Simulation summary

According to DFT (r2SCAN), SrCu2Ga3 intermetallic (space group P6/mmm, hexagonal) has an ωp of 6.10 eV, an RMS Fermi velocity of 9.71 ×10⁵ m/s, a λ × ρ0 of 13.2 ×10⁻¹⁶ Ω m², a smallest principal plasma frequency of 6.08 eV, a plasma frequency along the direction where it is highest of 6.11 eV and a product of resistivity and electron mean free path along the most favourable axis of 13.2 ×10⁻¹⁶ Ω m².
At the DFT (r2SCAN) level, Hf3Ga2Sb (hafnium gallium antimonide) (space group Pbcm, orthorhombic) shows a DOS at EF of 0.46 per eV per atom.
At the DFT (r2SCAN) level, Hf2ZrCo2Pd2As4 (space group Pm) shows a DOS at EF of 0.33 per eV per atom.
At the DFT (r2SCAN) level, MgNi4Zn8 (space group I4/mmm) shows a magnitude of the Ni quadrupole coupling constant of 12.2 MHz and a highest Ni NQR frequency of 6.17 MHz.
At the GW (G0W0 from r2SCAN) level, Pb3TiO6 (lead titanium oxide) (space group Cmc21, orthorhombic) shows a calculated smallest direct band-gap energy Eg,dir of 2.43 eV, a QP renormalization factor Z_VBM of 0.75, a QP renormalization factor Z_CBM of 0.77, a bandgap calculated with spin–orbit coupling (SOC) of 2.19 eV and a calculated SOC-corrected minimum direct gap of 2.40 eV.
At the DFT (r2SCAN) level, Sc4Ru3Si (scandium ruthenium silicide) (space group P4/mmm, tetragonal) shows an elastic stiffness C11 of 231 GPa, an elastic stiffness C12 of 96.0 GPa, an elastic stiffness C13 of 89.7 GPa, an elastic stiffness C33 of 220 GPa, an elastic stiffness C44 of 59.0 GPa and an elastic stiffness C66 of 60.0 GPa.
According to r2SCAN+U, LaCoTcO6 (lanthanum cobalt technetium oxide) (space group P312, trigonal) has an E_hull of 79 meV per atom and a D_calc of 5.74 g/cm^3.
According to DFT (r2SCAN), Mg3Sc2TaN6 (magnesium scandium tantalum nitride) (space group C2/m, monoclinic) has a magnitude of the Ta quadrupole coupling constant of 215 MHz and a highest Ta NQR frequency of 45.0 MHz.
At the DFT (r2SCAN) level, SrAu9Bi2 intermetallic (space group R-3m, rhombohedral) shows a Fermi-level DOS including spin-orbit effects of 0.38 per eV per atom.
At the r2SCAN+rVV10 level, C10H10Cl2N2O8 (space group P21/c, monoclinic) shows a principal component of the electric field gradient at the nitrogen site of 1.67 ×10²¹ V/m², an asymmetry parameter η of the N EFG tensor of 0.22, a magnitude of the N quadrupole coupling constant of 0.826 MHz, a highest N NQR frequency of 0.664 MHz, a principal component of the electric field gradient at the chlorine site of 0.21 ×10²¹ V/m² and an asymmetry parameter η of the Cl EFG tensor of 0.86.
According to r2SCAN+rVV10, Rb2TlPuSe4 (space group P2/m) has a Pu 5f orbital occupancy per atom of 5.1, a DOS-weighted average of E − EF over occupied Pu 5f states of -1.45 eV, a Se 4p orbital occupancy per atom of 4.7 and a DOS-weighted average of E − EF over occupied Se 4p states of -2.22 eV.
At the DFT (r2SCAN) level, TiRhAs (space group F-43m) shows an elastic stiffness C11 of 229 GPa, an elastic stiffness C12 of 142 GPa and an elastic stiffness C44 of 76.9 GPa.
According to DFT (r2SCAN), Ca2MnWN4 (calcium manganese tungsten nitride) (space group Pmn21, orthorhombic) has an average electron effective mass of 1.90 m_0.
At the r2SCAN+SOC level, SrGaTaO5 (strontium gallium tantalum oxide) (space group C2/c, monoclinic) shows a SOC-induced valence-band spin splitting of 0.00 meV, an α (VB spin splitting) of 0.00 eV Å, a spin splitting of the conduction band of 0.00 meV and a conduction-band spin-splitting coefficient α of 0.00 eV Å.
According to DFT (r2SCAN), BaPt5Ga2 intermetallic (space group Immm, orthorhombic) has an elastic stiffness C44 of 40.6 GPa, an elastic stiffness C55 of 74.9 GPa and an elastic stiffness C66 of 46.1 GPa.
According to DFT (r2SCAN), V2GeN (space group P63/mmc, hexagonal) has a mean atoms-in-molecules (AIM) charge on V of 1.28 e, a mean atoms-in-molecules (AIM) charge on Ge of -0.82 e and a mean atoms-in-molecules (AIM) charge on N of -1.75 e.